First-principles data

Q: What does DFT-LDA give for tetragonal NiW (P4/mmm) (biaxial ε∥ = -0.8%, (001) plane) (remark: without LO-TO splitting)?
A: The highest-frequency Γ mode without LO–TO splitting is 238 cm^-1.

Task: estimate the vdW-DF-C09 result for In2TeSe (R3m).
Answer: ΔHf -0.38 eV atom⁻¹

Q: What does DFT (PBE) give for monoclinic GeHfO₇Y₂ (Cm) (under an applied pressure of 2.5 GPa)?
A: The average volume per atom is 12.5 Å^3/atom.

Task: estimate the GW (G₀W₀@PBE) result for NaCl-type silver(I) iodide.
Answer: computed band gap 1.61 eV
As measured, AgI (phase not stated) has a band gap of 2.8 eV (direct).

Task: estimate the DFT (PBEsol) result for tetragonal BaSi₄Sr (I-4m2).
Answer: average volume per atom 23.5 Å^3/atom

Task: estimate the r2SCAN meta-GGA result for trigonal MnSe₂Zn (P-3m1).
Answer: max. atomic spin moment ms 4.383 μB

Task: estimate the DFT-LDA result for YNbCoAu (Amm2) (at 12 GPa) (remark: doubtful: the average over energy may be far from the value at the Fermi level itself, and can even change the other way).
Answer: electronic density of states near the Fermi level (within about 0.2 eV) 0.541 states/eV per atom

Q: What does DFT (PBEsol) give for Mg2SnSiN4 (I-4) (+1.5% biaxial strain in the (100) plane)?
A: The average volume per atom is 12.4 Å^3/atom.

Task: estimate the DFT (PBE) result for wurtzite GeSi (P6₃mc).
Answer: B0 74 GPa

Task: estimate the PET-OMAD-S+D3(BJ) (machine-learned potential) result for InGaSe2 (P-6m2) (remark: without LO-TO splitting).
Answer: highest-frequency Γ mode without LO–TO splitting 293 cm^-1

Q: What does SevenNet-0 (machine-learned potential) give for trigonal CaLi₂MgO₈P₂ (P-3)?
A: The ΔHf is -2.64 eV atom⁻¹.

Q: What does DFT (PBE) give for Mn2Pd3Ni3 (P-4m2)?
A: The ΔHf is -0.14 eV atom⁻¹.